tetragonal V4Zn5 (space group I4/mmm), (110) face, terminated by V2Zn over V2Zn | r2SCAN meta-GGA | vacuum work function: 4.33 eV
Th3P4-type Nd3S4, (211) face, terminated by a half-occupied layer of S over S and Nd | r2SCAN meta-GGA | vacuum work function: 3.57 eV